First-principles data

Crystal & Space group & Case & Functional & Remark & Surface energy per unit area [J m-2] \\
\hline
PdIrLa$_{2}$ & Fm$\bar{3}$m & (110) surface plane, 10.1 Å thick film & r2SCAN+SOC & doubtful: it includes the strain energy of another functional's geometry & 0.8 \\